Calculated properties

ordered Ge0.25Si0.75O2 [Immm, No. 71] by DFT (PBEsol) => calculated largest energy gap near the Fermi level 3.315 eV, calculated energy separation between the highest filled and lowest empty states 3.315 eV
In3Ga3Se2Te4 [Cm, No. 8], Br_Te (site 2 of 4), 1 in 12 by PBE+D3(BJ) => calculated largest energy gap near the Fermi level 0.426 eV, calculated energy separation between the highest filled and lowest empty states 0.000 eV
Ag, film, in (0001) orientation,, about 7 Å thick, with Pd for the outermost Ag by DFT (PBEsol) => DOS near E_F (about ±0.2 eV) 0.957 states/eV per atom
tungstenite (WS2) [P63/mmc, No. 194], 2D slab, 5 layers by rev-vdW-DF2 => mean nearest-neighbour distance 2.416 angstrom, out-of-plane distance between the outermost atoms 28.01 angstrom, average interlayer spacing 6.215 angstrom